DFT results

At the DFT-r2SCAN level, Au5Zn4Bi [#123] shows an average Bader volume of Au of 20.7 Å3, an average Bader volume of Zn of 11.4 Å3 and an average Bader volume of Bi of 24.7 Å3. At the DFT-r2SCAN level, CaIr2Ga2 [#139] shows a C11 of 192 GPa, a C12 of 75.5 GPa, a C13 of 92.4 GPa, a C33 of 164 GPa, a C44 of 40.6 GPa and a C66 of 67.2 GPa. According to r²SCAN+rVV10, C21H15NO8 [#1] has an E_above_hull of 198 meV per atom, an E_coh of 5.36 eV/atom and a crystal density of 1.60 g/cm^3. At the DFT-r2SCAN level, SrMgAgSn2 [#119] shows a L* of 75, a redness (a*) of -4, a CIE 1976 b* coordinate of 2 and a chroma C* of 5. At the DFT-r2SCAN level, BaSr5Ag [#11] shows a number of electrons per f.u. not assigned to any atom of 0.53. According to r²SCAN+rVV10, C7H4AsF7N4S3 [P-1] has a hole eff. mass (12° from [1−10]) of 2.5 mₑ and a [110] hole mass of 5.0 mₑ. According to r²SCAN+rVV10, TlScSn2Cl8 [#2] has an average Bader volume of Tl of 30.7 Å3, an average Bader volume of Sc of 9.6 Å3, an average Bader volume of Sn of 23.9 Å3 and an average Bader volume of Cl of 29.5 Å3. According to DFT-r2SCAN, CaPdAl11 [C2/m] has an ω_p of 6.20 eV, a root-mean-square Fermi velocity of 8.49 ×10⁵ m/s, a ρλ of 11.7 ×10⁻¹⁶ Ω m², a plasma frequency along the direction where it is lowest of 4.92 eV, a Drude plasma energy (maximum over directions) of 7.48 eV and a ρλ along the most favorable axis of 8.39 ×10⁻¹⁶ Ω m². According to DFT-r2SCAN, Ba2Sr3Al5Sn [#187] has an average Bader volume of Ba of 31.6 Å3, an average Bader volume of Sr of 21.8 Å3, an average Bader volume of Al of 28.7 Å3 and an average Bader volume of Sn of 60.9 Å3. According to DFT-r2SCAN, Pt6Ga8Al [#148] has a C15 of 4.6 GPa. At the DFT-r2SCAN level, Nb8W [#139] shows an ω_p of 7.27 eV, a root-mean-square Fermi velocity of 5.34 ×10⁵ m/s, a ρλ of 5.36 ×10⁻¹⁶ Ω m², a plasma frequency along the direction where it is lowest of 6.82 eV, a Drude plasma energy (maximum over directions) of 8.08 eV and a ρλ along the most favorable axis of 4.30 ×10⁻¹⁶ Ω m². At the r²SCAN+rVV10 level, KEuBr3 [#63] shows a calculated minimum vertical gap between the valence and conduction bands of 1.05 eV.